When NiPtSi<sub>2</sub> [#31] (+2% uniaxial strain along [100]) is calculated with LAK, the density of states within about 0.2 eV of the Fermi level is 0.249 states/eV per atom.

When HfPdSe<sub>4</sub> [#10] (+2% biaxial strain in the (100) plane) is calculated with rev-vdW-DF2 (remark: doubtful), the density of states within about 0.2 eV of the Fermi level is 0.260 states/eV per atom.

In the lab, W (Im-3m) shows a shear modulus of 160.6 GPa (293 K), a Young's modulus of 411 GPa (bcc), a C11 of 501 GPa (bcc) and a C12 of 205 GPa (bcc). We ran rev-vdW-DF2 on W [Im-3m] and found that its density of states within about 0.2 eV of the Fermi level is 0.463 states/eV per atom, its mean Fermi velocity is 8.254 10⁵ m/s, its shear modulus (Hill average) is 151.1 GPa, its Young's modulus (Hill average) is 391.9 GPa, its elastic constant C11 is 543.6 GPa and its elastic constant C12 is 211.1 GPa.

When PdCoSi2 [Pmc21] is calculated with DFT (PBEsol), the density of states within about 0.2 eV of the Fermi level is 0.296 states/eV per atom.